SevenNet-l3i5 (machine-learned potential) predicts that monoclinic Ag2NaInBr4 (silver sodium indium bromide) in P2/m, #10 (remark: doubtful: it relaxed to a cell whose proportions differ from the given one's by over 8%) has a lowest optical phonon at the zone centre (negative if imaginary) of -27.16 cm⁻¹.
HSE03 predicts that cubic WCu3 intermetallic in Pm-3m, #221 (remark: doubtful) has a lowest optical phonon at the zone centre (negative if imaginary) of 124.1 cm⁻¹.
hybrid DFT (HSE06) gives cubic CdRuNiPb intermetallic in F-43m, #216 a lowest optical phonon at the zone centre (negative if imaginary) of 118.8 cm⁻¹.
PBEsol0+SOC predicts that tetragonal ordered Mg0.2Cd0.8O in I-4, #82 (-2.25% strain along [001], no Poisson relaxation) has a lowest optical phonon at the zone centre (negative if imaginary) of 83.21 cm⁻¹.
DFT (r2SCAN) predicts that orthorhombic Zr2Ag3Ge (zirconium silver germanide) in Pmm2, #25 (with the lattice vectors of Zr2Zn3Ge) has a lowest optical phonon at the zone centre (negative if imaginary) of -28.75 cm⁻¹.
hybrid DFT (HSE06) predicts that orthorhombic BaTa2O6 (barium tantalum oxide) in Pbam, #55 has a lowest optical phonon at the zone centre (negative if imaginary) of 49.14 cm⁻¹.
PET-OMAD-S (machine-learned potential) predicts that K3P in P63/mmc has a lowest optical phonon at the zone centre (negative if imaginary) of 56.92 cm⁻¹.
PET-MAD-S 1.6 (machine-learned potential) gives RhGaS in Pmn21 (+1% uniaxial strain along [010]) a lowest optical phonon at the zone centre (negative if imaginary) of 89.36 cm⁻¹.
DFT (PBEsol) gives orthorhombic NbWPt2 intermetallic in Pmmm, #47 a lowest optical phonon at the zone centre (negative if imaginary) of 102.1 cm⁻¹, an electron-phonon coupling constant λ of 0.610 and an electrons' mean free path at 300 K of 5.857 nm.
DFT (PBEsol) predicts that rhombohedral ordered Hg0.25Cd0.75S in R3m, #160 (with the lattice vectors of HgZn3S4) has a lowest optical phonon at the zone centre (negative if imaginary) of -37.42 cm⁻¹.
PET-OMat-S (machine-learned potential) gives rhombohedral SrCu4Sb2 (strontium copper antimonide) in R-3m, #166 a lowest optical phonon at the zone centre (negative if imaginary) of 28.26 cm⁻¹.
hybrid DFT (HSE06) predicts that tetragonal MoNi2Al intermetallic in P4/mmm, #123 (+3% shear deformation between [110] and [001]) has a lowest optical phonon at the zone centre (negative if imaginary) of 153.3 cm⁻¹.
PET-MAD-S 1.6 (machine-learned potential) predicts that Ti2Cr in Cmcm (+2.4% uniaxial strain along [010]) has a lowest optical phonon at the zone centre (negative if imaginary) of 127.3 cm⁻¹.
DFT (PBEsol) gives tetragonal ordered AlAs0.6Sb0.4 in I-4m2, #119 a lowest optical phonon at the zone centre (negative if imaginary) of 52.24 cm⁻¹.
SevenNet-l3i5 (machine-learned potential) gives CsOsF6 in R-3m a lowest optical phonon at the zone centre (negative if imaginary) of -35.91 cm⁻¹.
hybrid DFT (HSE06) predicts that orthorhombic CaLaPdZn2 intermetallic in Imm2, #44 (under biaxial strain of +2.4% in the (100) plane) has a lowest optical phonon at the zone centre (negative if imaginary) of 68.83 cm⁻¹.
DFT (r2SCAN) predicts that rhombohedral KCuCl2 (potassium copper chloride) in R-3m, #166 (under biaxial strain of -1% in the (0001) plane) has a lowest optical phonon at the zone centre (negative if imaginary) of 88.33 cm⁻¹, a mean electronic relative permittivity of 2.263, a long-wavelength refractive index (mean over directions) of 1.504 and a birefringence (extraordinary less ordinary index) of 0.126.
DFT (PBEsol) gives monoclinic Y6C3Se2S in C2/m, #12 (under 3 GPa pressure) a lowest optical phonon at the zone centre (negative if imaginary) of 128.8 cm⁻¹.
hybrid DFT (HSE06) predicts that rhombohedral Cd3Zn4Se7 (cadmium zinc selenide) in R3m, #160 has a lowest optical phonon at the zone centre (negative if imaginary) of 22.63 cm⁻¹.
MACE-MPA-0 (machine-learned potential) predicts that rhombohedral Mg2Cd5S7 (magnesium cadmium sulfide) in R3m, #160 has a lowest optical phonon at the zone centre (negative if imaginary) of 22.05 cm⁻¹.
DFT (PBEsol) predicts that MoNi in Pmma (+2.25% shear strain between [001] and [100]) has a lowest optical phonon at the zone centre (negative if imaginary) of 72.31 cm⁻¹.
DFT (r2SCAN) predicts that monoclinic CuNbO3 (copper niobium oxide) in C2/m, #12 (under biaxial strain of +3% in the (100) plane) has a lowest optical phonon at the zone centre (negative if imaginary) of 39.88 cm⁻¹.
DFT (r2SCAN) gives L12-ordered CoNi3 a lowest optical phonon at the zone centre (negative if imaginary) of 215.0 cm⁻¹.
DFT (PBEsol) gives trigonal B3AlP2Sb2 in P3m1, #156 a lowest optical phonon at the zone centre (negative if imaginary) of 44.30 cm⁻¹.
DFT (r2SCAN) gives tetragonal Ba4PBiO in I4mm, #107 (+2.25% shear deformation between [100] and [001]) a lowest optical phonon at the zone centre (negative if imaginary) of 31.74 cm⁻¹.
DFT (PBEsol) predicts that Li2CrOF5 in Cm (on the lattice of Li2MoOF5) has a lowest optical phonon at the zone centre (negative if imaginary) of 126.8 cm⁻¹.
SevenNet-0+D3(BJ) (machine-learned potential) predicts that ScSb2Se2S2Br in C2/m (+1% uniaxial strain along [010]) has a lowest optical phonon at the zone centre (negative if imaginary) of 38.78 cm⁻¹.
DFT (PBEsol) gives tetragonal Ni5GaAs (nickel gallium arsenide) in P4/mmm, #123 a lowest optical phonon at the zone centre (negative if imaginary) of 143.8 cm⁻¹, a resistivity from phonons at 300 K (in the basal plane) of 15.16 μΩ cm, a resistivity from phonons at 300 K (along c) of 10.18 μΩ cm, an electron-phonon coupling constant λ of 0.077 and an electrons' mean free path at 300 K of 25.86 nm.
DFT (LDA) gives tetragonal Cs2SiCl4Br2 in I4/mmm, #139 a lowest optical phonon at the zone centre (negative if imaginary) of 55.42 cm⁻¹.
DFT (r2SCAN) gives tetragonal KBa2BiO (potassium barium bismuth oxide) in P4/mmm, #123 a lowest optical phonon at the zone centre (negative if imaginary) of 40.84 cm⁻¹.
DFT (PBEsol) gives monoclinic Lu2Hf2O7 (lutetium hafnium oxide) in C2/m, #12 a lowest optical phonon at the zone centre (negative if imaginary) of 55.34 cm⁻¹, a mean electronic relative permittivity of 3.760 and a long-wavelength refractive index (mean over directions) of 1.939.
r2SCAN+D3(BJ) predicts that monoclinic VNbMgO2F8 in Cm, #8 (under uniaxial strain of +3.6% in the [100] direction) has a lowest optical phonon at the zone centre (negative if imaginary) of 45.41 cm⁻¹.